Simulation summary

Within SevenNet-l3i5 (machine-learned potential), Pd5Pb7 in I4mm (on the lattice of Pd5Sn7) is found to have a lowest zone-center optical phonon frequency (negative if imaginary) of 32.28 cm^-1.